Calculated properties

Compound; System; Method; Remark; Change from the bulk in the spacing between cation layers 1 and 2 (counted from the surface, mean of both faces) [%]; Change from the bulk in the spacing between cation layers 2 and 3 (counted from the surface, mean of both faces) [%]; Change from the bulk in the spacing between cation layers 3 and 4 (counted from the surface, mean of both faces) [%]; Change from the bulk in the spacing between cation layers 4 and 5 (counted from the surface, mean of both faces) [%]
t-ZrO₂ (112) slab in vacuum (P42/nmc, 8 cation layers); orientation given for a 3.6 × 3.6 × 5.2 Å bulk cell, top and bottom each with 3 × (O exchanged for 2 F) per 37 Å²; r²SCAN+rVV10; "not checked against measurements; it may have no barrier to the lower form; only metastable"; -4.5; 8.5; -0.1; 0.4